DFT results

Formula	System	Functional	Remark	Ru 3d5/2 core-level binding energy (CLBE, Fermi-level reference, aligned to one measured peak) [eV]	EB(Ru 3d5/2) − EB(substrate Ru 3d5/2) [eV]
O(2×2)/Ru(0001) surface with hcp-site O at 1/4 ML coverage	surface Ru atom (bonded to H and 9 Ru; 1.2 Å below the adsorbate-free surface's top heavy atom) beside intact adsorbed SiH2(NHtBu)2, adsorbate coverage of 0.57 per nm²	PBEsol ΔSCF on r2SCAN+rVV10 geometries	its lab check passed, but had no case like this; at best metastable, as a reacted form is lower	279.63	-0.36